Calculated properties

Calculations on RbInAs (space group C2/m) with r²SCAN yield an atomic volume of 33.4 Å³/atom.